DFT results

1. TiS2 (No. 164), +3% biaxial strain parallel to (0001), zero out-of-plane strain: GFN1-xTB (tight binding) (remark: doubtful: it relaxed to a cell whose proportions differ from the given one's by over 8%; without LO-TO splitting) ω_max(Γ) 297 cm^-1
2. InF3 (No. 221): DFT-PBE (remark: without LO-TO splitting) ω_max(Γ) 516 cm^-1
3. hexagonal Y2O2S (P-3m1): MACE-MPA-0 (machine-learned potential) (remark: without LO-TO splitting) ω_max(Γ) 410 cm^-1
4. InGaS2 (No. 187), (0001) plane strained biaxially by +1.5%: MACE-MPA-0+D3(BJ) (machine-learned potential) (remark: without LO-TO splitting) ω_max(Γ) 314 cm^-1
5. ScGaAl2Se6 (No. 146): MACE-MPA-0 (machine-learned potential) (remark: without LO-TO splitting) ω_max(Γ) 270 cm^-1
6. CdHgSe2 (No. 115), (001) plane strained biaxially by +1%: DFT-PBE (remark: without LO-TO splitting) ω_max(Γ) 166 cm^-1
7. CSi3 (No. 115), at a pressure of 3 GPa: GFN1-xTB (tight binding) (remark: without LO-TO splitting) ω_max(Γ) 541 cm^-1
8. CdCl2-type NiCl2, (0001) plane strained biaxially by -1%: vdW-DF-C09 (remark: without LO-TO splitting) ω_max(Γ) 273 cm^-1
9. Sn2GeSiO8 (No. 82): MACE-MPA-0 (machine-learned potential) (remark: without LO-TO splitting) ω_max(Γ) 822 cm^-1
10. Sc5Al2N7 (No. 12): PET-OMAD-S (machine-learned potential) (remark: without LO-TO splitting) ω_max(Γ) 700 cm^-1
11. cubic double perovskite Sr2AlTaO6: DFT-PBE (remark: without LO-TO splitting) ω_max(Γ) 830 cm^-1
12. MgCd3Zn2Te6 (No. 156): SevenNet-l3i5+D3(BJ) (machine-learned potential) (remark: without LO-TO splitting) ω_max(Γ) 256 cm^-1